Q: What does DFT (PBEsol) give for Pt$_{2}$IBr$_{2}$Cl$_{3}$ (space group Cc, No. 9)?
A: The electron effective mass is 0.55 m_e.

Task: estimate the HSE06 hybrid DFT result for Na$_{2}$InGaS$_{4}$ (space group I$\bar{4}$, No. 82).
Answer: electron effective mass 0.30 m_e

Q: What does DFT (PBEsol) give for Li8Te3S (space group Pm-3m)?
A: The electron effective mass is 0.34 m_e.

Q: What does r2SCAN meta-GGA give for CsRbCaH$_{4}$ (space group Cmcm, No. 63)?
A: The electron effective mass is 0.82 m_e.

Q: What does DFT (PBEsol) give for Fr2TlRhF6 (space group Fm-3m)?
A: The electron effective mass is 0.94 m_e.

Task: estimate the rev-vdW-DF2 result for Ge2SeTe (space group Pmc21).
Answer: electron effective mass 0.23 m_e

Q: What does HSE06 hybrid DFT give for Li$_{4}$SrBi$_{2}$ (space group R$\bar{3}$m, No. 166)?
A: The electron effective mass is 0.32 m_e.

Task: estimate the HISS result for a nanosheet of SiSe (space group Cmc2$_{1}$, No. 36) (1-layer).
Answer: electron effective mass 0.30 m_e

Q: What does r2SCAN+D3(BJ) give for rock-salt BaO (space group Fm-3m)?
A: The electron effective mass is 0.50 m_e.
Experiment gives BaO (phase not stated) an electron mass of 0.86 m_e (500 to 700 K, polaron, Hall mobility).

Q: What does HSE06 hybrid DFT give for Rb$_{3}$K$_{2}$LiBi$_{2}$ (space group R$\bar{3}$m, No. 166)?
A: The electron effective mass is 0.11 m_e.

Task: estimate the r2SCAN+D3(BJ) result for Al2Sn2Si2O11 (space group P-1).
Answer: electron effective mass 0.51 m_e

Task: estimate the DFT-LDA result for Cd$_{2}$Si$_{2}$PAs$_{3}$ (space group C2, No. 5).
Answer: electron effective mass 0.08 m_e

Q: What does mBJ give for AlGaSbAs (space group Cmmm, No. 65)?
A: The electron effective mass is 0.12 m_e.

Q: What does r2SCAN meta-GGA give for In$_{2}$GaP$_{2}$As (space group Cm, No. 8)?
A: The electron effective mass is 0.07 m_e.

Q: What does HSE06+D3 give for a nanosheet of C$_{2}$N$_{2}$H$_{5}$Cl (space group Cmc2$_{1}$, No. 36) (1-layer)?
A: The electron effective mass is 3.10 m_e.

Task: estimate the DFT (PBEsol) result for Fr2NiH3F (space group Fmm2).
Answer: electron effective mass 0.64 m_e

Q: What does r2SCAN meta-GGA give for Sr$_{2}$PbSnO$_{6}$ (space group P2$_{1}$/c, No. 14)?
A: The electron effective mass is 0.49 m_e.

Task: estimate the r2SCAN meta-GGA result for KNa$_{4}$I$_{5}$ (space group Immm, No. 71).
Answer: electron effective mass 0.30 m_e

Task: estimate the r2SCAN+D3(BJ) result for a nanosheet of Ge$_{3}$AsP$_{2}$ (space group C2/m, No. 12) (1-layer) (remark: doubtful).
Answer: electron effective mass 0.26 m_e

Task: estimate the PBEsol+D3(BJ) result for Cs$_{2}$PbZn$_{2}$S$_{4}$ (space group C2/m, No. 12).
Answer: electron effective mass 0.48 m_e

Q: What does DFT (PBEsol) give for Be$_{2}$SnGeP$_{4}$ (space group I$\bar{4}$, No. 82)?
A: The electron effective mass is 0.33 m_e.

Task: estimate the r2SCAN+SOC result for Cd$_{4}$ZnTe$_{5}$ (space group Cm, No. 8).
Answer: electron effective mass 0.09 m_e

Task: estimate the r2SCAN meta-GGA result for GeBi$_{2}$S$_{4}$ (space group R$\bar{3}$m, No. 166).
Answer: electron effective mass 0.24 m_e

Task: estimate the HSE06+D3(BJ) result for a sheet of HfZr3S8 (space group P2/m) (2 layers) (remark: doubtful: the result may have an error that comes from the set-up or the analysis).
Answer: electron effective mass 0.49 m_e

Q: What does TASK give for Al$_{3}$GaTe$_{10}$ (space group P1, No. 1)?
A: The electron effective mass is 0.49 m_e.

Task: estimate the optB88-vdW result for Y$_{3}$Sc$_{3}$In$_{2}$N$_{8}$ (space group P2/m, No. 10).
Answer: electron effective mass 0.29 m_e

Task: estimate the rVV10 result for InGa$_{5}$Te$_{3}$Se$_{3}$ (space group Cm, No. 8).
Answer: electron effective mass 0.11 m_e

Q: What does WC give for BaCa$_{3}$Zn$_{2}$N$_{2}$Sb$_{2}$ (space group Pm, No. 6) (remark: doubtful: the gap is so narrow that the bands may be inverted)?
A: The electron effective mass is 0.76 m_e.

Q: What does DFT (PBEsol) give for Al$_{6}$AsN$_{5}$ (space group P31m, No. 157)?
A: The electron effective mass is 0.26 m_e.

Task: estimate the r2SCAN meta-GGA result for YScC$_{3}$N$_{6}$ (space group Cm, No. 8).
Answer: electron effective mass 0.93 m_e

Q: What does HISS give for a nanosheet of HfSSe (space group C2/m, No. 12) (layer count 3)?
A: The electron effective mass is 0.37 m_e.

Q: What does v2-sregTM give for GaAl$_{4}$P$_{4}$Sb (space group C2, No. 5)?
A: The electron effective mass is 0.38 m_e.